Computed values

monolayer PdSe2 on NiTe2 by r2SCAN+rVV10 => Wad (unrelaxed) 0.332 J/m2, sheet-to-surface distance 3.09 Å, WF of the contact 4.66 eV, vacuum level shift on adding the 2D layer 0.0616 eV
Pb2Y2O7 [Fd-3m, No. 227] by r²SCAN => calculated density 7.71 g/cc, energy relative to competing phases -35 meV atom⁻¹, atomisation energy per atom 5.39 eV per atom
ZrSe3(101) [P2_1/m]/Ba2Bi2O5(100) [P2_1/c] interface by r2SCAN+rVV10 with HSE06 band edges => valence-band offset (ZrSe3 minus Ba2Bi2O5) 1.58 eV, conduction-band offset (ZrSe3 minus Ba2Bi2O5) -0.197 eV
film of ScPt(110) [Pm-3m] on Au(110) [Fm-3m] by r2SCAN+rVV10 => work of separation 2.82 J/m2, closest atomic contact across the interface 2.65 Å, contact potential difference (CPD) -1.33 eV
In0.9375Ga0.0625As/GaAs0.1875Sb0.8125 heterojunction, strained to In0.9375Al0.0625As (001) by HSE06 + SOC => conduction-band offset (GaAs0.1875Sb0.8125 minus In0.9375Ga0.0625As) 0.676 eV, valence-band offset (In0.9375Ga0.0625As minus GaAs0.1875Sb0.8125) -0.515 eV, calculated band gap Eg of In0.9375Ga0.0625As 0.315 eV, calculated band gap Eg of GaAs0.1875Sb0.8125 0.476 eV
P63/mmc CrSb(10-10) on P-4m2 Si3Ge(210) [diamond structure (310)] by r2SCAN+rVV10 (remark: this method failed a lab check: work of separation) => work of separation 1.84 J/m2
film of PtCoO2(0001) [R-3m] on AgInO2(01-12) [R-3m] by r2SCAN+rVV10 => closest atomic contact across the interface 2.03 Å, interface dipole Δ 0.774 eV
V6Si5(011) [Ibam] on top of MgF2(110) [P4_2/mnm] by r2SCAN+rVV10 with HSE06 band edges (remark: this method failed a lab check: a barrier's change between two metals on one substrate) => n-type Schottky barrier 2.00 eV, p-type Schottky barrier 7.63 eV
film of WC(10-11) [P-6m2] on Ge2Sb2Te5(0001) [P-3m1] by r2SCAN+rVV10 (remark: this method failed a lab check: work of separation) => work of separation 1.41 J/m2
film of SnWO4(010) [Pnna] on ZnO(11-20) [P6_3mc] by r2SCAN+rVV10 => work of separation 0.852 J/m2, closest atomic contact across the interface 2.12 Å, interface dipole Δ -0.710 eV
film of LaCuO3(01-12) [R-3c] on CaSnO3(10-14) [R-3] by r2SCAN+rVV10 (remark: this method failed a lab check: work of separation) => work of separation 1.44 J/m2
film of NdSe(100) [Fm-3m] on PbZrO3(001) [Pbam] by r2SCAN+rVV10 (remark: this method failed a lab check: work of separation) => work of separation 2.14 J/m2
film of Gd2Sn2O7(110) [Fd-3m] on AlP(110) [F-43m] by r2SCAN+rVV10 => work of separation 1.48 J/m2, closest atomic contact across the interface 1.81 Å, interface dipole Δ -2.28 eV
P63/mmc Ti3Al(0001) on Pm-3m LaPb3(111) by r2SCAN+rVV10 => work of separation 2.30 J/m2, closest atomic contact across the interface 2.73 Å, contact potential difference (CPD) 0.378 eV
film of Pt(111) [Fm-3m] on TiSe(10-10) [P6_3/mmc] by r2SCAN+rVV10 => work of separation 3.42 J/m2, closest atomic contact across the interface 2.40 Å, contact potential difference (CPD) 1.86 eV
film of BeTe(110) [F-43m] on La2O3(0001) [P-3m1] by r2SCAN+rVV10 => work of separation 0.785 J/m2, closest atomic contact across the interface 1.50 Å, interface dipole Δ 0.927 eV
CdZnTe2(100) [P-4m2] [zincblende (110)]/AgI(110) [F-43m] interface by r2SCAN+rVV10 with HSE06 band edges => valence-band offset (CdZnTe2 minus AgI) 0.466 eV, conduction-band offset (CdZnTe2 minus AgI) -0.281 eV
P-421c Pd4Se(001) on I4/mmm MoSi2(001) by r2SCAN+rVV10 => work of separation 4.56 J/m2, closest atomic contact across the interface 2.24 Å, contact potential difference (CPD) 0.149 eV
Pt(111) [Fm-3m] on top of LaAlO3(0001) [R-3c] by r2SCAN+rVV10 with HSE06 band edges (remark: this method failed a lab check: a barrier's change between two metals on one substrate) => n-type Schottky barrier 2.34 eV, p-type Schottky barrier 2.90 eV
HfB2/InAlAs2(001) interface by r2SCAN with HSE06 band edges (remark: this method failed a lab check: a barrier's change between two contacts on one III–V crystal; this method failed a lab check: a barrier's change between two nitrides or other such compounds on Si or Ge) => n-type Schottky barrier 0.520 eV, p-type Schottky barrier 0.840 eV
film of CrN(100) [Fm-3m] on MgAl2O4(100) [Fd-3m] by r2SCAN+rVV10 => closest atomic contact across the interface 1.92 Å
R-3m Bi(0001) on F-43m AgI(111)B by r2SCAN+rVV10 => closest atomic contact across the interface 3.03 Å, interface dipole Δ -0.992 eV
film of IrO2(100) [P4_2/mnm] on NiGe(101) [Pnma], coincidence cell 3 by r2SCAN+rVV10 => work of separation 2.64 J/m2, closest atomic contact across the interface 1.77 Å, contact potential difference (CPD) 1.43 eV
film of RbF(100) [Fm-3m] on AlGaAs2(112) [P-4m2] [zincblende (110)], coincidence cell 3 by r2SCAN+rVV10 => work of separation 0.173 J/m2, closest atomic contact across the interface 3.46 Å, interface dipole Δ -0.260 eV
film of CuInSe2(110) [I-42d] on YPtSb(110) [F-43m] by r2SCAN+rVV10 => work of separation 1.18 J/m2, closest atomic contact across the interface 2.57 Å, interface dipole Δ 0.950 eV
R-3 MgTiO3(01-12) on R-3m SrCN2(01-12) by r2SCAN+rVV10 with HSE06 band edges => valence-band offset (MgTiO3 minus SrCN2) -1.56 eV, conduction-band offset (MgTiO3 minus SrCN2) -0.704 eV
film of MoP(10-10) [P-6m2] on HfO2(11-1) [P2_1/c] by r2SCAN+rVV10 => closest atomic contact across the interface 1.62 Å, interface dipole Δ 0.892 eV
GaN with an amorphous Be0.7Si0.3O1.3 overlayer by r²SCAN (remark: a learned potential made the glass) => density ρ of the insulating film 2.30 g/cc, high-frequency dielectric constant of the insulator 2.39
Cd(0001) on ZnO(10−10) (wurtzite structure) by r2SCAN+rVV10 => separation between the metal and substrate slabs 2.35 Å
monolayer MoSTe stacked on monolayer GaSe by r2SCAN+rVV10 with HSE06 band edges (remark: this method failed a lab check: barrier for holes) => valence-band offset (GaSe minus MoSTe) -1.54 eV
β-Al0.25In0.5Ga1.25O3/β-AlIn0.25Ga0.75O3 on β-Ga2O3(010) by a dielectric-dependent hybrid + SOC => conduction-band offset (β-AlIn0.25Ga0.75O3 minus β-Al0.25In0.5Ga1.25O3) 0.963 eV, calculated band gap Eg of β-Al0.25In0.5Ga1.25O3 4.58 eV, calculated band gap Eg of β-AlIn0.25Ga0.75O3 5.73 eV
film of Sr(10-11) [P6_3/mmc] on KZnF3(100) [Pm-3m] by r2SCAN+rVV10 (remark: this method failed a lab check: work of separation) => work of separation 0.437 J/m2